Calculated properties

With HISS, we obtain for the point defect $\mathrm{As_{O}}$ in alpha-Al$_2$O$_3$ (M$_{tot}$ = 0 μ_B at q = +1, M$_{tot}$ = 1 μ_B at q = 0) (remark: this method missed its lab check) a transition level above valence band (+1/0) of 4.45 eV and a transition level below conduction band (+1/0) of 4.99 eV. With DD-r²SCAN, we obtain for the $\mathrm{Si_{C}}$–$\mathrm{V_{C}}$ center in 4H-SiC (kk configuration on C sites, total magnetic moment 0 μ_B for q = +2 and 1 μ_B for q = +1) a transition level above valence band (+2/+1) of 1.31 eV and a transition level below conduction band (+2/+1) of 2.20 eV. With HSE06, we obtain for the $\mathrm{C_{O}}$–$\mathrm{S_{O}}$ center in monoclinic HfO$_2$ (lowest-energy configuration for each charge state) (remark: its two charges lie on unlike sites or axes; not checked against measurements) a transition level above valence band (+1/0) of 3.05 eV, a pressure coefficient of the transition level's height above the valence band (+1/0) of 2 meV/GPa and a pressure coefficient of the transition level's depth below the conduction band (+1/0) of -2 meV/GPa.